Simulation summary

compound; space group; observed; theory; remark; result
LiCaAlN2; P3m1; -; HSE; -; calculated minimum direct energy gap 3.40 eV
AcLaCl4F2; P-6m2; -; HSE; -; calculated minimum direct energy gap 5.95 eV
BiICl2; Pnma; -; r2SCAN+D3; -; calculated minimum direct energy gap 2.95 eV
BiLiS2; I41/amd; -; HSE; -; calculated minimum direct energy gap 1.19 eV
Mo2CuK3O8; C2/c; -; HSE; -; calculated minimum direct energy gap 3.47 eV
ilmenite-type SnMgO3; R-3; -; HSE; -; "calculated minimum direct energy gap 4.82 eV; ρ_calc 5.64 g/cm³; energy relative to the most stable decomposition products 15 meV/atom"
PdLi3H3; P63/m; -; r²SCAN; -; calculated minimum direct energy gap 1.42 eV
scheelite LuLiF4; -; band gap 11.0 eV (scheelite); HSE; -; calculated minimum direct energy gap 10.12 eV
In2AgTe3I; P1; -; HSE; -; calculated minimum direct energy gap 1.64 eV
W4PrNa5O16; I41/a; -; HSE; 4f levels left out; calculated minimum direct energy gap 6.34 eV
Al2CdTe4; P-3m1; -; HSE; -; calculated minimum direct energy gap 1.03 eV
MnMgCs2Cl6; Fm-3m; -; r2SCAN+U; -; calculated minimum direct energy gap 4.47 eV
BiSnKAs2; R3m; -; r2SCAN+rVV10; -; calculated minimum direct energy gap 0.74 eV
WCs2O4; P-3m1; -; HSE; -; calculated minimum direct energy gap 6.18 eV
monoclinic BiBaO3; C2/m; BiBaO3 (orthorhombic): density 7.88 g/cm³; HSE; -; "calculated minimum direct energy gap 2.02 eV; ρ_calc 7.97 g/cm³"
Ag3RbTe2; C2/m; -; HSE; -; calculated minimum direct energy gap 1.00 eV
orthorhombic Ca2Ge; -; -; HSE; -; calculated minimum direct energy gap 0.74 eV
LiHgSbS3; Cc; -; HSE; -; calculated minimum direct energy gap 2.45 eV
NaN3; Immm; NaN3 (F5_1, trigonal, R-3m): density 1.846 g/cm³; HSE; -; "calculated minimum direct energy gap 5.42 eV; ρ_calc 1.64 g/cm³; energy relative to the most stable decomposition products 51 meV/atom"
BeKBr2Cl; C2/m; -; HSE; -; calculated minimum direct energy gap 5.85 eV
Ge2O3S; C2; -; HSE; -; calculated minimum direct energy gap 4.46 eV
S2I2; Aea2; -; HSE; -; calculated minimum direct energy gap 2.29 eV
BeMgCaN2; C2/m; -; HSE; -; calculated minimum direct energy gap 2.35 eV
LiGe2As3; Cc; -; HSE; -; calculated minimum direct energy gap 1.01 eV
CuC2N3; Cmcm; -; HSE; -; calculated minimum direct energy gap 3.73 eV
AlNa3As2; Ibam; -; HSE; -; calculated minimum direct energy gap 1.82 eV
ZnHgAsO4; P-1; -; HSE; -; calculated minimum direct energy gap 3.39 eV
ordered Hf0.5Ti0.5O2; Cmm2; -; r²SCAN; -; calculated minimum direct energy gap 3.23 eV
CsGeF3; R3m; -; HSE; -; calculated minimum direct energy gap 4.90 eV
AsTeI; P-3m1; -; HSE; -; calculated minimum direct energy gap 1.38 eV
Sc3AsSe2I2; Immm; -; HSE06+D3; -; "calculated minimum direct energy gap 1.09 eV; ρ_calc 4.94 g/cm³; energy relative to the most stable decomposition products 24 meV/atom"
Li2SeI6; C2/m; -; HSE; -; calculated minimum direct energy gap 1.68 eV